DFT results

When N_O with an additional H near the a-SiO2/a-InGaZnO4 interface, model 2 (1.8 Å from interface 1 on the amorphous SiO2 side) is calculated with HSE06 (remark: one site in one model; not checked against measurements), the dissociation energy for release of a free H atom, defect charge q = 0 in both initial and final states is 5.03 eV, the binding energy of H relative to a free H atom (positive if bound), Fermi level at midgap of amorphous InGaZnO4 is 4.89 eV and the energy gain on capture of a free H atom (positive if bound), Fermi level at the a-InGaZnO4 conduction band minimum is 4.89 eV.
We ran HISS on oxygen vacancy with incorporated hydrogen near the interface between amorphous Al2O3 and the amorphous InGaZn4O7 beneath it (2.2 Å from interface 1 on the amorphous InGaZn4O7 side) (remark: one site in one model; a lower structure may be missing; the passivant doesn't stay bonded at the defect; not checked against measurements) and found that its dissociation energy for release of a free H atom, defect charge q = +2 in both initial and final states is 2.43 eV.
When oxygen vacancy with incorporated hydrogen near the interface between amorphous Al2O3 and the amorphous InGa3Zn2O8 beneath it (0.4 Å from interface 2 on the amorphous Al2O3 side) is calculated with HISS (remark: one site in one model; includes a wider rearrangement of the stack; not checked against measurements), the dissociation energy for release of a free H atom, defect charge q = +1 in both initial and final states is 4.48 eV.
We ran HISS on N_O with added H near the a-Al2O3/a-InGaZnO4 interface (2.5 Å from interface 1 on the amorphous InGaZnO4 side) (remark: one site in one model; includes a wider rearrangement of the stack; not checked against measurements) and found that its dissociation energy for release of a free H atom, defect charge q = +1 in both initial and final states is 3.67 eV.
When a threefold-coordinated Si site (two Si neighbors, one O neighbor) with H added to its dangling bond near the Al2O3/Si(001) boundary (0.6 Å deep in Si, interface 1, top Al2O3/Si(001) interface) is calculated with r²SCAN (remark: one site in one model; a lower structure may be missing; the same calculation in HSE06 missed its lab check), the dissociation energy for release of a free H atom, defect charge q = 0 in both initial and final states is 3.43 eV, the E_bind (isolated H atom reference, EF = E_VBM(Si), > 0 if bound) is 3.10 eV, the H binding energy with respect to the isolated atom, Fermi energy at the centre of the Si band gap (positive if binding is favourable) is 3.43 eV and the energy required to remove H as a free atom with EF at the bottom of the Si conduction band is 3.34 eV.
When a C dangling bond with three Si neighbors and an added H atom near the polar 4H-SiC/SiO2 interface (depth 0.9 Å in the 4H-SiC, SiO2 on C-face (000-1), interface 2) is calculated with r²SCAN (remark: one site in one model; a lower structure may be missing; the same calculation in HSE06 missed its lab check), the dissociation energy for release of a free H atom, defect charge q = 0 in both initial and final states is 4.41 eV, the H binding energy Eb (vs. free atom, positive = bound, EF at the 4H-SiC VBM) is 4.41 eV, the H binding energy relative to the gas-phase atom (positive when bound, EF midway between the VBM and CBM of 4H-SiC) is 4.41 eV and the H binding energy Eb (free-atom reference, positive if bound, EF at the 4H-SiC CBM) is 3.26 eV.
When an As dangling bond (back-bonded to two Ga and one In) with added H near the Al2O3/In0.5Ga0.5As(110) interface (0.6 Å inside In0.5Ga0.5As from interface 1, the top In0.5Ga0.5As (110) surface capped by Al2O3) is calculated with r²SCAN (remark: one site in one model; the defect moves or rebonds away from this site; a lower structure may be missing; not checked against measurements), the dissociation energy for release of a free H atom, defect charge q = 0 in both initial and final states is 2.09 eV, the binding energy relative to an isolated H atom (positive if bound) with the Fermi level at the valence band maximum of In0.5Ga0.5As is 1.89 eV, the energy gain on capture of a neutral H atom from vacuum (Fermi level at the centre of the In0.5Ga0.5As gap, positive if exothermic) is 1.80 eV and the BE w.r.t. free H atom (positive = bound, EF at In0.5Ga0.5As CB edge) is 1.70 eV.
We ran r²SCAN on a regular Si-Si bond with added H near the interface of SiO2 on Si(001) (0.2 Å from interface 2 on the amorphous SiO2 side) (remark: one site in one model; the passivant doesn't stay bonded at the defect; the defect moves or rebonds away from this site; not checked against measurements) and found that its dissociation energy for release of a free H atom, defect charge q = 0 in both initial and final states is 1.28 eV, its E_bind (isolated H atom reference, EF = E_VBM(Si), > 0 if bound) is 1.82 eV and its H binding energy with respect to the isolated atom, Fermi energy at the centre of the Si band gap (positive if binding is favourable) is 1.44 eV.